Simulation summary

Task: estimate the PBEsol result for Cu₃NbTi [I4mm, tetragonal] (ε_biax = +1.5% in the (001) plane).
Answer: net magnetization 0.0 μ_B/atom

Task: estimate the PBE result for ZrMnO₃ [R3̄, rhombohedral] (+1.6% [11̄00] uniaxial strain, lateral dimensions fixed).
Answer: net magnetization 0.0 μ_B/atom

Task: estimate the PBEsol+U result for K2MnF4 [I4/mmm] (+1.5% uniaxial strain along [110]).
Answer: net magnetization 0.0 μ_B/atom

Task: estimate the revTPSS result for Mn₂S₃ [R3̄c, rhombohedral].
Answer: net magnetization 0.0 μ_B/atom

Q: What does rev-vdW-DF2 give for Bi2CoAlO6 [Pmm2] (-1.6% biaxial strain in the (001) plane) (remark: not the ground state)?
A: The net magnetization is 0.4 μ_B/atom.

Q: What does PBE+D3(BJ) give for SnVS₃Se [P2₁/m, monoclinic]?
A: The net magnetization is 0.1 μ_B/atom.

Q: What does PBE+D3(BJ) give for V₂Hf₃Se₁₀ [P3̄m1, trigonal] (+3% biaxial (0001) strain at constant perpendicular cell length) (remark: doubtful)?
A: The net magnetization is 0.0 μ_B/atom.

Task: estimate the r2SCAN result for NbTi₂HfO₈ [Cmmm, orthorhombic].
Answer: net magnetization 0.1 μ_B/atom